Computed values

When an ordered monolayer of the thiol C10H5F17S (R-SH → RS* + ½ H2, R = 1H,1H,2H,2H-perfluorodecyl) on pristine Ta(110) (3.26 molecules/nm², 1 per cell) is calculated with optB88-vdW on rev-vdW-DF2 geometries (remark: not checked against measurements; noisy by about 0.05 eV), the bare-substrate work function is 4.97 eV.
When an ordered monolayer of the phosphonic acid C8H19O3P (R-PO(OH)2 → RPO3* + H2, R = octyl) on pristine Cu(111) (5.21 molecules/nm², 2 per cell) is calculated with r2SCAN+rVV10 on rev-vdW-DF2 geometries (remark: not checked against measurements), the bare-substrate work function is 4.95 eV.
When an ordered monolayer of the phosphonic acid C11H26NO3P (R-PO(OH)2 → RPO3H* + ½ H2, R = 11-aminoundecyl) on pristine Ru(0001) (3.17 molecules/nm², 1 per cell) is calculated with optB88-vdW on rev-vdW-DF2 geometries (remark: not checked against measurements; noisy by about 0.05 eV), the bare-substrate work function is 5.32 eV.
When an ordered monolayer of the thiol C8H18S (R-SH → RS* + ½ H2, R = octyl) on bare Ag(111) (3.97 molecules per nm², 2 per cell) is calculated with optB88-vdW on rev-vdW-DF2 geometries (remark: not checked against measurements; noisy by about 0.05 eV), the bare-substrate work function is 4.81 eV.
We ran optB88-vdW on rev-vdW-DF2 geometries on an ordered monolayer of the alkyne C10H18 (R-C≡CH → RCC* + ½ H2, R = octyl) on pristine Au(111) (4.58 molecules/nm², 1 per cell) (remark: not checked against measurements; noisy by about 0.05 eV; without the herringbone reconstruction) and found that its bare-substrate work function is 5.46 eV.
When an ordered monolayer of the carboxylic acid C12H24O2 (R-COOH → RCOO* + ½ H2, R = undecyl) on pristine Mo(110) (3.58 molecules/nm², 1 per cell) is calculated with BEEF-vdW on rev-vdW-DF2 geometries (remark: not checked against measurements), the bare-substrate work function is 4.79 eV.
We ran optB88-vdW on rev-vdW-DF2 geometries on an ordered monolayer of the thiol C12H10S (R-SH → RS* + ½ H2, R = biphenyl-4-yl) on pristine W(110) (4.72 molecules/nm², 2 per cell) (remark: not checked against measurements; noisy by about 0.05 eV) and found that its bare-substrate work function is 5.06 eV.
When an ordered monolayer of the thiol C12H10S (R-SH → RS* + ½ H2, R = biphenyl-4-yl) on bare TiN(100) surface (3.74 molecules/nm², 1 per cell) is calculated with optB88-vdW on rev-vdW-DF2 geometries (remark: not checked against measurements; noisy by about 0.05 eV), the bare-substrate work function is 3.20 eV.